Formula; Space group; Method; Nearest neighbours (Nb–F) [Å]; Nearest neighbours (Fe–F) [Å]
FeNbF6; No. 2; r²SCAN+U; 1.97; 2.00